Calculated properties

Q: What does DFT (r2SCAN) give for an added argon atom in amorphous WN (in one cell, at the most stable site, with nearby atoms N 2.53, N 2.57, W 2.65, N 2.73, N 2.75, W 2.82, N 2.90, W 3.25 Å away) (remark: a learned potential made the glass)?
A: The q_Bader(Ar) is -0.03 e, the approximate partial volume of Ar is 8.8 Å^3 and the maximum atomic displacement in the host (occurring for W) is 1.17 Å.